First-principles data

With r²SCAN+rVV10, we obtain for tetragonal CdSb₂ (I4₁22) a mean phonon frequency (Cd) of 83 cm-1 and a mean phonon frequency (Sb) of 113 cm-1.
With r²SCAN+rVV10, we obtain for monoclinic Sn₅Se₇ (C2/m) a mean phonon frequency (Sn) of 99 cm-1 and a mean phonon frequency (Se) of 122 cm-1.